Computed values

Mn3CoGe2 (0001) in P-6m2 by r2SCAN (remark: perhaps lowered by a distortion) => surface energy σ 1.25 J/m^2
SrCdAlF7 in P21/c by r2SCAN => magnetic moment per atom 0.00 Bohr magnetons per atom
spinel ZnCr2S4 in Fd-3m, (311) surface by r2SCAN (remark: may be polar) => surface energy σ 0.95 J/m^2
MoSi3 in I4/mmm by r2SCAN => D_calc 4.88 g/cm³, decomposition energy ΔEd (compound minus competing phases) 389 meV per atom, cohesive energy of the solid 4.87 eV/atom, DOS at EF 0.25 per eV per atom
CaIrSb in Pnma by r2SCAN => incompressibility 102 GPa
Mn4Ni3Ga in P4/mmm by r2SCAN => modulus of rigidity 43 GPa, modulus of elasticity 117 GPa
Sr2LaCoO5 in P4/nmm by r2SCAN+U => cell volume per atom 13.9 Å³/atom
NbMnBe2 in R-3m by PBEsol => magnetic moment per atom 0.00 Bohr magnetons per atom
LaInSe3 in P21/m by r2SCAN+rVV10 => D_calc 6.37 g/cm³, decomposition energy ΔEd (compound minus competing phases) 4 meV per atom, cohesive energy of the solid 4.52 eV/atom; vs measured: LaInSe3 (hexagonal): density = 5.78 g/cm³ (directly measured density, not X-ray)
L10 FePt by r2SCAN => computed E_gap 0.00 eV
InTiIrO5 in P-1 by r2SCAN+U => D_calc 7.61 g/cm³, decomposition energy ΔEd (compound minus competing phases) 166 meV per atom
SrTiC in P63/mmc by r2SCAN => D_calc 4.19 g/cm³, decomposition energy ΔEd (compound minus competing phases) 716 meV per atom, cohesive energy of the solid 4.64 eV/atom, DOS at EF 0.09 per eV per atom